substitutional B on Si site 1 of plane 4, with 4 Si nearest neighbors, in sample 26 of an amorphous Ti0.50Si0.50 contact to Si
functional: PET-MAD (a learned potential, unrelaxed)
bulk-to-site segregation energy: -0.188 eV

O adlayer on a monolayer Tc film atop Co on the Ru(0001) substrate
functional: r2SCAN (VASP)
adsorption energy ΔE_O at θ = 1/4 ML: -3.72 eV
ΔE_ads(O, 1/4 → 1/2 ML): -3.76 eV
differential O chemisorption energy (1/2 → 1 ML): -3.16 eV
ΔWF at 1/4 ML coverage: -0.09 eV
perpendicular stretch frequency ν_⊥ of O adatoms at 1/4 ML: 523 cm-1

oxygen on a monolayer of Os on Ir on Os(0001) at +4% strain
functional: PET-MAD (a learned potential)
adsorption energy ΔE_O at θ = 1/4 ML: -4.22 eV
ΔE_ads(O, 1/4 → 1/2 ML): -3.42 eV
differential O chemisorption energy (1/2 → 1 ML): -2.81 eV
perpendicular stretch frequency ν_⊥ of O adatoms at 1/4 ML: 479 cm-1

Cu Σ3(112) GB with S substituting for Cu at the tight site in a 2× supercell
functional: r2SCAN (our DFT code, on a learned potential's structure, coarse mesh)
ΔE_seg per defect: -0.635 eV

atomic oxygen on an Al monolayer on Ru/Al(111) at a strain of +2%
functional: PET-MAD (a learned potential)
adsorption energy ΔE_O at θ = 1/4 ML: -5.47 eV
ΔE_ads(O, 1/4 → 1/2 ML): -5.70 eV
differential O chemisorption energy (1/2 → 1 ML): -6.15 eV
perpendicular stretch frequency ν_⊥ of O adatoms at 1/4 ML: 352 cm-1

B jump between two O neighbors of Si³⁺ in oxygen-deficient amorphous SiO2 (one O vacancy, hop around site 1, Si-O-Si bond angles of 115° and 127°)
functional: PET-MAD (a learned potential)
net energy change on hopping: 0.563 eV
activation barrier E_a for the diffusion jump: 2.28 eV

Σ13(134) boundary of Cu with O segregated to the spacious substitutional site and the compact lattice site left vacant
functional: LDA (CP2K, unrelaxed, minimal basis)
specific GB resistivity γ: 0.7757 fΩ m²

O2 on the V(110) surface strained by -4.8% with 3/4 monolayer of preadsorbed oxygen
functional: HSE06 (VASP)
O2 dissociation energy barrier ΔE‡: 0.17 eV
reaction energy for dissociative O2 adsorption: -5.13 eV
φ of the starting surface before O2 is added: 6.12 eV

Si hopping along Si³⁺-C(for Si³⁺)-O at a Si(001)/SiO2 interface, model B (entry 1: Si-Si 2.26 Å, Si-O-Si 123°) at +1.0% strain
functional: PET-MAD (a learned potential)
formation energy with respect to the atom in crystalline silicon: 0.0281 eV
net energy change on hopping: 0.520 eV

Sb for Si in the film (site 1, with 2 Ti and 3 Si as neighbours) at a contact of amorphous Ti0.33Si0.67 on Si, sample 2
functional: HSE06 + SOC
bulk-to-site segregation energy: -1.21 eV
electron Schottky barrier shift Δφ_Bn: -0.165 eV

Si-site Ga at the junction of amorphous Ti0.50(Si,Ge)0.50 with Si0.5Ge0.5 (sample no. 4, layer 4, site no. 1, local environment: 1 Ge, 3 Si)
functional: a tunnelling model on r2SCAN (VASP, relaxed)
log₁₀[ρ_c/(Ω cm²)]: -9.35

oxygen on a monolayer of Tc on W on Tc(0001) at +5% strain
functional: PET-MAD (a learned potential)
adsorption energy ΔE_O at θ = 1/4 ML: -4.84 eV
ΔE_ads(O, 1/4 → 1/2 ML): -4.70 eV
differential O chemisorption energy (1/2 → 1 ML): -3.94 eV
perpendicular stretch frequency ν_⊥ of O adatoms at 1/4 ML: 482 cm-1

H3Ge–NHSiH3 bond insertion by AlI
functional: OrbMol (a learned potential, on PBE0 structures)
binding energy E_b of the complex: 41.87 kJ mol⁻¹
insertion barrier ΔE‡: 42.59 kJ mol⁻¹
ΔE of reaction: -172.62 kJ mol⁻¹

Cu Σ3(111) with C_i at GB site 1
functional: LDA (SIESTA, on a learned potential's structure, single-ζ)
specific GB resistivity γ: 0.8617 fΩ m²

-2.5%-strained hafnium (0001) surface with adsorbed O atoms
functional: the mean of r2SCAN and BEEF-vdW
adsorption energy ΔE_O at θ = 1/4 ML: -6.14 eV
ΔE_ads(O, 1/4 → 1/2 ML): -5.91 eV
differential O chemisorption energy (1/2 → 1 ML): -5.15 eV
ΔWF at 1/4 ML coverage: -0.26 eV
perpendicular stretch frequency ν_⊥ of O adatoms at 1/4 ML: 444 cm-1
energy change on swapping the surface and subsurface layers under oxygen: 0.00 eV per atom

arsenic dopant replacing silicon at film site 8, next to 7 Ti and 1 Si atoms, in sample 1 of an amorphous Ti0.50Si0.50 contact to silicon
functional: a tunnelling model on r2SCAN (VASP, relaxed)
log₁₀[ρ_c/(Ω cm²)]: -9.33